1. amorphous 2:3:1 indium-gallium-zinc oxide, In atom (bonded to 5 O; 3.64 Å from the defect) at an O vacancy holding one H (charge -1; as H on metal; the missing O was bonded to 2 In and 2 Ga; nearest metals Ga at 1.8 Å, In at 2.4 Å, Ga at 2.5 Å, In at 3.1 Å and In at 3.3 Å): HSE06 on r²SCAN geometries (remark: such values missed their lab check, which had only other elements; a learned potential made the glass; it may ionize in a larger cell; metals trap two of the electrons, and in HSE06 such forms are almost never as stable as charge +1) QCC C_Q for In-115 211 MHz
2. amorphous ternary oxide containing indium and zinc in a mole ratio of 2 to 1, In atom (bonded to 5 O; 3.96 Å from the defect) at interstitial H (charge -1; as H on metal; nearest metals Zn at 1.6 Å, Zn at 1.8 Å, Zn at 2.9 Å, In at 2.9 Å and In at 3.1 Å): LAK on r²SCAN geometries (remark: such values missed their lab check, which had only other elements; a learned potential made the glass; usually not the lowest form at this charge) QCC C_Q for In-115 -67 MHz
3. amorphous 10:1:1 indium-gallium-zinc oxide, In atom (bonded to 5 O; 3.97 Å from the defect) at an O vacancy holding two H (charge +2; as one H on metal and a hydroxyl; the missing O was bonded to 2 In and 1 Ga; nearest metals Ga at 1.8 Å, In at 2.0 Å, In at 2.3 Å, In at 3.2 Å and In at 3.5 Å): DFT-r2SCAN (remark: such values missed their lab check, which had only other elements; a learned potential made the glass; the sign means little, as η is near 1) QCC C_Q for In-115 256 MHz, asymmetry parameter of the nuclear quadrupole interaction 0.93
4. amorphous 1:4:1 indium-gallium-zinc oxide, In atom (bonded to 6 O; 2.76 Å from the defect) at interstitial H (charge +1; as a hydroxyl; nearest metals Ga at 2.2 Å, Zn at 2.4 Å, Ga at 2.7 Å, In at 2.8 Å and In at 2.9 Å): LAK on r²SCAN geometries (remark: such values missed their lab check, which had only other elements; a learned potential made the glass) QCC C_Q for In-115 125 MHz
5. amorphous 2:1:3 indium-gallium-zinc oxide, In atom (bonded to 5 O; to 6 O without the defect; 2.53 Å from the defect) at an O vacancy holding one H (charge -1; as H on metal; the missing O was bonded to 3 In and 1 Zn; nearest metals In at 2.0 Å, Zn at 2.4 Å, In at 2.4 Å, In at 2.5 Å and Zn at 2.9 Å): LAK on r²SCAN geometries (remark: such values missed their lab check, which had only other elements; a learned potential made the glass; metals trap two of the electrons, and in HSE06 such forms are almost never as stable as charge +1; includes a lasting rearrangement of the glass) QCC C_Q for In-115 170 MHz
6. amorphous 3:1:1 indium-gallium-zinc oxide, In atom (bonded to 5 O; 2.74 Å from the defect) at interstitial H (charge +1; as a hydroxyl; nearest metals Zn at 2.4 Å, In at 2.6 Å, In at 2.7 Å, In at 2.8 Å and In at 3.4 Å): DFT-r2SCAN (remark: such values missed their lab check, which had only other elements; a learned potential made the glass) QCC C_Q for In-115 190 MHz, asymmetry parameter of the nuclear quadrupole interaction 0.17
7. amorphous ternary oxide containing indium and gallium in a mole ratio of 1 to 2, In atom (bonded to 6 O at 2.14 to 2.23 Å), quenched structure 5, no defects: LAK on r²SCAN geometries (remark: such values missed their lab check, which had only other elements; a learned potential made the glass) QCC C_Q for In-115 -141 MHz
8. amorphous In-Ga oxide (In:Ga = 2:1), In atom (bonded to 5 O at 2.05 to 2.41 Å), defect-free, quenched sample 5: LAK on r²SCAN geometries (remark: such values missed their lab check, which had only other elements; a learned potential made the glass) QCC C_Q for In-115 307 MHz
9. amorphous 5:1:6 indium-gallium-zinc oxide, In atom (bonded to 5 O; 3.16 Å from the defect) at interstitial H (charge -1; as a hydroxyl; nearest metals Zn at 2.3 Å, Zn at 2.4 Å, Zn at 2.5 Å, In at 2.9 Å and Zn at 2.9 Å): DFT-r2SCAN (remark: such values missed their lab check, which had only other elements; a learned potential made the glass; it may ionize in a larger cell; metals trap two of the electrons, and in HSE06 such forms are almost never as stable as charge +1; includes a lasting rearrangement of the glass) QCC C_Q for In-115 247 MHz, asymmetry parameter of the nuclear quadrupole interaction 0.74
10. amorphous ternary oxide containing indium and gallium in a mole ratio of 3 to 1, In atom (bonded to 6 O at 2.02 to 2.60 Å), quenched structure 7, no defects: LAK on r²SCAN geometries (remark: such values missed their lab check, which had only other elements; a learned potential made the glass) QCC C_Q for In-115 346 MHz
11. amorphous 4:1:1 indium-gallium-zinc oxide, In atom (bonded to 6 O and 1 H; to 6 O without the defect; 2.35 Å from the defect) at interstitial H (charge -1; as H on metal; nearest metals Zn at 1.6 Å, In at 2.4 Å, Ga at 2.9 Å, In at 3.0 Å and In at 3.0 Å): HSE06 on r²SCAN geometries (remark: such values missed their lab check, which had only other elements; a learned potential made the glass; usually not the lowest form at this charge) QCC C_Q for In-115 271 MHz
12. amorphous ternary oxide containing indium and zinc in a mole ratio of 5 to 1, In atom (bonded to 6 O at 2.15 to 2.39 Å), quenched structure 3, no defects: r²SCAN with semicore states (remark: such values missed their lab check, which had only other elements; a learned potential made the glass) QCC C_Q for In-115 157 MHz
13. amorphous 2:1:2 indium-gallium-zinc oxide, In atom (bonded to 6 O; 3.49 Å from the defect) at an O vacancy with one H 3.2 Å away (charge -1; as H on metal; the missing O was bonded to 1 In, 1 Ga and 2 Zn; the metals nearest to the vacant site are Ga at 1.5 Å, In at 1.9 Å, Zn at 2.2 Å, In at 3.0 Å and In at 3.6 Å): LAK on r²SCAN geometries (remark: such values missed their lab check, which had only other elements; a learned potential made the glass; metals trap two of the electrons, and in HSE06 such forms are almost never as stable as charge +1) QCC C_Q for In-115 242 MHz
14. amorphous ternary oxide containing indium and gallium in a mole ratio of 1 to 5, In atom (bonded to 5 O; to 4 O without the defect; 3.26 Å from the defect) at an O vacancy (charge +2; the missing O was bonded to 1 In and 2 Ga; nearest metals In at 1.9 Å, Ga at 2.0 Å, Ga at 2.6 Å, Ga at 2.7 Å and In at 3.3 Å): LAK on r²SCAN geometries (remark: such values missed their lab check, which had only other elements; a learned potential made the glass; includes a lasting rearrangement of the glass) QCC C_Q for In-115 -239 MHz
15. amorphous ternary oxide containing indium and zinc in a mole ratio of 1 to 3, In atom (bonded to 5 O at 2.10 to 2.20 Å), quenched structure 6, no defects: r²SCAN with semicore states (remark: such values missed their lab check, which had only other elements; a learned potential made the glass) QCC C_Q for In-115 -134 MHz
16. amorphous In₂O₃, In atom (bonded to 6 O; 2.74 Å from the defect) at interstitial H (charge +1; as a hydroxyl; nearest metals In at 2.6 Å, In at 2.7 Å, In at 2.7 Å, In at 2.9 Å and In at 2.9 Å): LAK on r²SCAN geometries (remark: such values missed their lab check, which had only other elements; a learned potential made the glass) QCC C_Q for In-115 -215 MHz
17. amorphous 3:2:1 indium-gallium-zinc oxide, In atom (bonded to 5 O at 2.02 to 2.44 Å), quenched structure 4, no defects: LAK on r²SCAN geometries (remark: such values missed their lab check, which had only other elements; a learned potential made the glass) QCC C_Q for In-115 -132 MHz
18. amorphous 3:1:2 indium-gallium-zinc oxide, In atom (bonded to 5 O; 2.77 Å from the defect) at interstitial H (charge -1; as a hydroxyl; nearest metals Ga at 2.3 Å, In at 2.6 Å, In at 2.8 Å, In at 2.8 Å and Ga at 3.0 Å): DFT-r2SCAN (remark: such values missed their lab check, which had only other elements; a learned potential made the glass; it may ionize in a larger cell; metals trap two of the electrons, and in HSE06 such forms are almost never as stable as charge +1) QCC C_Q for In-115 106 MHz, asymmetry parameter of the nuclear quadrupole interaction 0.80
19. amorphous ternary oxide containing indium and gallium in a mole ratio of 1 to 1, In atom (bonded to 5 O; 3.76 Å from the defect) at an O vacancy holding one H (charge -1; as H on metal; the missing O was bonded to 1 In and 3 Ga; nearest metals In at 1.5 Å, Ga at 1.7 Å, Ga at 2.1 Å, Ga at 2.7 Å and Ga at 3.0 Å): DFT-r2SCAN (remark: such values missed their lab check, which had only other elements; a learned potential made the glass; metals trap two of the electrons, and in HSE06 such forms are almost never as stable as charge +1; includes a lasting rearrangement of the glass) QCC C_Q for In-115 -105 MHz, asymmetry parameter of the nuclear quadrupole interaction 0.83
20. amorphous ternary oxide containing indium and zinc in a mole ratio of 1 to 1, In atom (bonded to 6 O at 2.10 to 2.28 Å), quenched structure 6, no defects: LAK on r²SCAN geometries (remark: such values missed their lab check, which had only other elements; a learned potential made the glass) QCC C_Q for In-115 143 MHz
21. amorphous In-Ga-Zn oxide (In:Ga:Zn = 2:1:1), In atom (bonded to 7 O; 3.93 Å from the defect) at an O vacancy holding one H (charge +1; as H on metal; the missing O was bonded to 3 In and 1 Zn; nearest metals In at 2.0 Å, Zn at 2.0 Å, In at 2.3 Å, In at 2.4 Å and Ga at 3.2 Å): HSE06 on r²SCAN geometries (remark: such values missed their lab check, which had only other elements; a learned potential made the glass) QCC C_Q for In-115 251 MHz
22. amorphous 4:2:3 indium-gallium-zinc oxide, In atom (bonded to 5 O; 2.78 Å from the defect) at an O vacancy with one H 2.7 Å away (charge -1; as H on metal; the missing O was bonded to 1 In, 1 Ga and 1 Zn; the metals nearest to the vacant site are Zn at 1.8 Å, In at 1.8 Å, In at 2.8 Å, In at 2.9 Å and Ga at 3.1 Å): LAK on r²SCAN geometries (remark: such values missed their lab check, which had only other elements; a learned potential made the glass; metals trap two of the electrons, and in HSE06 such forms are almost never as stable as charge +1) QCC C_Q for In-115 347 MHz
23. amorphous ternary oxide containing indium and zinc in a mole ratio of 1 to 2, In atom (bonded to 5 O; 2.42 Å from the defect) at an O vacancy with one H 3.9 Å away (charge -1; as H on metal; the missing O was bonded to 1 In and 3 Zn; the metals nearest to the vacant site are In at 1.7 Å, Zn at 1.8 Å, In at 2.4 Å, In at 2.5 Å and Zn at 3.2 Å): HSE06 on r²SCAN geometries (remark: such values missed their lab check, which had only other elements; a learned potential made the glass; it may ionize in a larger cell; metals trap two of the electrons, and in HSE06 such forms are almost never as stable as charge +1; includes a lasting rearrangement of the glass; the sign means little, as η is near 1) QCC C_Q for In-115 -143 MHz
24. amorphous 1:1:2 indium-gallium-zinc oxide, In atom (bonded to 4 O; 3.88 Å from the defect) at interstitial H (charge +1; as a hydroxyl; nearest metals Zn at 2.3 Å, Zn at 2.4 Å, Ga at 2.8 Å, Zn at 3.1 Å and Ga at 3.2 Å): LAK on r²SCAN geometries (remark: such values missed their lab check, which had only other elements; a learned potential made the glass; the sign means little, as η is near 1) QCC C_Q for In-115 -174 MHz
25. amorphous 1:3:6 indium-gallium-zinc oxide, In atom (bonded to 6 O; 2.80 Å from the defect) at interstitial H (charge +1; as a hydroxyl; nearest metals Zn at 2.4 Å, Zn at 2.4 Å, Zn at 2.5 Å, In at 2.8 Å and Ga at 2.8 Å): LAK on r²SCAN geometries (remark: such values missed their lab check, which had only other elements; a learned potential made the glass; includes a lasting rearrangement of the glass) QCC C_Q for In-115 -78 MHz